We ran PBEsol ΔSCF on r2SCAN+rVV10 geometries on a surface Co atom (bonded to 6 Si, and to C of the adsorbate; 0.5 Å below the adsorbate-free surface's top heavy atom) beside reacted CF2 (split into CF (on Co and Si) and F (on Si)) on bare CoSi2(111), ending in a Si-Co-Si trilayer (coverage 0.91 per nm²) (remark: its lab check passed, but had no case like this; other products may be lower) and found that its Co 2p3/2 relative binding energy (substrate line set to zero) is -0.27 eV.